With LDA+SOC, we obtain for the magnesium tin selenide MgSnSe<sub>2</sub> (P4/mmm, No. 123) a density of states within about 0.4 eV of the Fermi energy of 0.097 states/eV per atom.